According to DFT (PBEsol), Sb$_{3}$AlNAs$_{3}$ (space group Cm) (-3% biaxial strain in the (001) plane) has a total energy per atom referenced to zero strain of 10.45 meV atom⁻¹ and a mean in-plane stress (negative in compression) of -2.458 GPa.
According to Stillinger-Weber (force field), zincblende zinc(II) sulfide (+2% uniaxial strain along [110]) has a total energy per atom referenced to zero strain of 1.461 meV atom⁻¹ and an axial stress under uniaxial loading (tensile positive) of 1.272 GPa.
According to DFT (PBEsol), ordered AlP$_{0.75}$Sb$_{0.25}$ (space group Amm2) (-1% uniaxial strain along [100]) has a total energy per atom referenced to zero strain of 0.785 meV atom⁻¹ and an axial stress under uniaxial loading (tensile positive) of -1.117 GPa.
According to HISS, PtRuO$_{4}$ (space group Cmmm) (+2.4% biaxial strain in the (001) plane, other dimensions held) has a total energy per atom referenced to zero strain of 23.61 meV atom⁻¹ and a mean in-plane stress (negative in compression) of 14.44 GPa.